Computed values

Ni_5 on Ru(0001)-(2×2)-O (0.25 ML, hcp sites), lowest-energy isomer identified, without surface reaction by r2SCAN+rVV10 (remark: this method missed its lab check; rests on an intact structure that is metastable against reacting with the surface; the slab's magnetism may be an artefact) => energy gain per atom on clustering of isolated adatoms (positive if clustering is favorable) 0.64 eV, energy per atom relative to the bulk metal 0.74 eV, per-atom atomization energy of the supported cluster, to free atoms and the bare surface 4.10 eV, energy to split into supported clusters of 3 and 2 atoms 0.93 eV
Si(001)-2×1 with adsorbed H on all spectator sites, band of the antisymmetric Si-H stretch of SiH3 bonded to Si (4 modes per cell) at the reacting site after the step Si2H6(g) → SiH3* + SiH3* (at the two atoms of one dimer (bare Si and bare Si)), 2.4 nm² supercell by rev-vdW-DF2 (remark: the product may have lower forms) => ω_harm (intensity-weighted mean) 2143 cm-1
Si-N bond breaking in silicon nitride (modeled by the cluster SiF3-N(SiH3)2) by H2O with assistance from F⁻ in aqueous solution, 3 extra explicit H2O, [etchant] = 1 M, associative pathway by r2SCAN-D4/SMD//B3LYP-D4 (remark: this method missed its lab check; ωB97M-V's Si-N barriers are far below those from measured etch rates) => overall free-energy barrier ΔG‡ (25 °C, largest climb from the reactants or any earlier minimum, even an off-pathway one) 57.1 kJ mol⁻¹, common logarithm of the transition-state theory (TST) rate per bond per second in 1 molar etchant at 25 °C 2.8
atomic hydrogen adsorbed on rhodium (111) with hydrogen preadsorbed at 10.2 atoms/nm², 1.57 nm² surface supercell by optB88-vdW//rev-vdW-DF2 (remark: the same calculation in rev-vdW-DF2 missed its lab check on clean surfaces; the clean surface's cell may differ in width) => ΔE_ads relative to the clean surface (positive = weaker adsorption) 0.05 eV
P4mm PbTiO3(001) ferroelectric capacitor with SrO-terminated SrRuO3(001) top and bottom electrodes in short circuit, 17 cation planes thick, ending in TiO2, cubic perovskite SrRuO3 strained to fit the film, abrupt single-domain model, with Zr in place of all the outermost cations at its top interface, polarized toward the top interface by r2SCAN+rVV10 (remark: not checked against measurements; sensitive to spin; a band edge is near the Fermi level in r2SCAN+rVV10, so carriers may spill into the film) => D at the film center 60.4 μC/cm2
one Na atom on free-standing pristine monolayer 1T-HfS2, where it lands, in a periodic sheet of 48 atoms by HSE06+rVV10 on r2SCAN+rVV10 geometries (remark: the spin state depends on the k-mesh) => E_HOMO vs. vacuum level on the side with the atom -4.33 eV, lowest unoccupied level relative to vacuum on the atom side -4.08 eV
orthorhombic La3B2N4 (space group Immm, orthorhombic), r2SCAN-relaxed structure, a < b < c by GGA-PBEsol => average Fermi velocity 5.12 ×10⁵ m/s
amorphous MgSiO3, reaction Mg-O + HF → Mg-F + H-O of one molecule with one Mg-O bond, at one 2.02 Å bond picked for a low product, with the attacked Mg bonded to 5 O, and the leaving O to 1 Si and 2 Mg at angles of 91° and 137° to the bond by transition-state theory on r2SCAN+rVV10 (remark: not checked against measurements; a learned potential made the glass; other bonds change too; may be several orders of magnitude too high; the search is unsure in glasses with a metal; rough, as the saddle's unstable mode wasn't resolved; a higher saddle may lie on the way; counted from a lower form of the glass; no tunnelling or back reaction) => log₁₀ of the pseudo-first-order rate constant per bond in s⁻¹, in equilibrium with gas at 1 bar and 25 °C -4.8
clean RuAl(110) surface, surface Ru atom (bonded to H, 6 Al and 4 Ru, and to C of the adsorbate; 0.1 Å above the adsorbate-free surface's top heavy atom) beside reacted AlMe2(OiPr) (split into C4H10AlO (on Al and Ru) and CH3 (on Ru)), 1.00 nm⁻² coverage by r2SCAN+rVV10 (remark: other products may be lower) => interatomic distance between bonded Ru and H atoms 1.87 Å, Ru-Al bond length (min) 2.56 Å, maximum Ru–Al bond length 2.66 Å, shortest Ru-Ru bond distance 2.81 Å, upper end of the Ru–Ru bond-length range 3.08 Å, substrate–adsorbate bond distance d(Ru–C) 2.40 Å
gas-phase dissociation InMe3(OMe2)⁺ → InMe3 + Me2O⁺ by ωB97M-V//ωB97X-D3(BJ) (remark: not checked against measurements) => ΔE of dissociation at 0 K 2.81 eV
clean TiN(100) surface, HfI4 adsorbed, 1.16 nm² surface unit cell by transition-state theory on rev-vdW-DF2//r2SCAN+rVV10 (remark: not checked against measurements) => Arrhenius E_des for intact molecular desorption at 250 °C 3.33 eV, lg(k_des/s⁻¹), molecular desorption, T = 150 °C -21.2, lg(k_des/s⁻¹), molecular desorption, T = 250 °C -13.6, lg(k_des/s⁻¹), molecular desorption, T = 350 °C -8.5, lg(k_des/s⁻¹), molecular desorption, T = 450 °C -4.8
rutile-phase TiO2 containing 2 Dy in place of Ti and 1 vacant O site per 8 formula units, Imm2 symmetry, lowest in energy of the configurations tested, relaxed at zero stress, axes as in ideal rutile (a ≤ b) by r2SCAN+rVV10 (remark: not checked against measurements) => length of lattice vector a 4.746 Å, b lattice parameter 4.746 Å, lattice parameter c 3.142 Å, volume per f.u. 35.18 Å3, maximum deviation of the cell angles from 90° 6.1 deg
non-crystalline Si3N4 with 4.3 surface NH2 and 4.3 surface NH per square nanometer, reaction N-H* + SiH3(nBu) → N-SiH2(nBu)* + H2 (SiH3(nBu) = butylsilane), A = 1.16 nm², P = 10 Pa by transition-state theory on r2SCAN+rVV10 (remark: this method missed its lab check on sticking probabilities; its edge-sharing tetrahedra may be unusually reactive; one patch of a glass that a learned potential made; the slab has a lower form) => Arrhenius activation energy of the reaction from the adsorbed state at 250 °C 1.39 eV, log₁₀ of the Arrhenius prefactor for the surface reaction starting from the adsorbed state, in s⁻¹, at 250 °C 11.6, log10(k/s⁻¹) from the adsorbed state at 250 °C -1.8, log10(k_−1/s⁻¹) for the reverse step at 250 °C -7.1, log10 of the reactive sticking coefficient at 250 °C -13.9
Ni8Bi8SI (space group P4), r2SCAN structure by PBEsol + Boltzmann transport with a constant relaxation time (remark: the same calculation in r2SCAN missed its lab check on Hall coefficients for a constant mean free path; a component's sign depends on the scattering that is assumed; so anisotropic that a polycrystal's value can lie far from the mean) => ordinary Hall coefficient for B ∥ a and ω_cτ ≪ 1 at 295 K (R_H < 0 for electrons) -1.85 ×10⁻¹⁰ m³/C, normal Hall coefficient at 295 K in a weak magnetic field parallel to c (negative for n-type conduction) -15.0 ×10⁻¹⁰ m³/C, ordinary Hall coefficient R_0 in the weak-field limit at 295 K, averaged over directions (negative for electron-like carriers) -6.23 ×10⁻¹⁰ m³/C
hexagonal tungsten carbide (space group P-6m2, hexagonal), WC-type, (10-10)[-12-10] shear, other stress components relaxed by r2SCAN meta-GGA => minimum eigenvalue of the acoustic tensor at 24.5% shear strain 40.5 GPa
CuAl2 (space group I4/mcm), Ag on Cu's site by optB86b-vdW on r2SCAN geometries (remark: not checked against measurements) => Ag impurity formation energy, referenced to bulk Ag and bulk Cu 0.75 eV